Simulation summary

| Crystal | Symmetry | Case | Functional | Result |
|---|---|---|---|---|
| Rb₄BeP₂ | - | (112̄0) thin film, about 9 Å thick (on the ordered crystal's own axes) | DFT (PBEsol) | length of lattice vector a 9.176 Å; b-axis lattice constant 9.947 Å; nearest-neighbor distance averaged over all atoms 2.726 Å; thickness d from the bottommost to the topmost atom 5.988 Å |
| Ca₃Cu₂Al₇ | No. 12 | Ag replacing Cu (AgCu), 1 in 6 | DFT (PBEsol) | length of lattice vector a 9.607 Å; b-axis lattice constant 5.546 Å; cell length c 9.134 Å; mean distance between the dopant and its 6 nearest neighbours 2.627 Å; lattice volume change on a per-atom basis 1.004 % |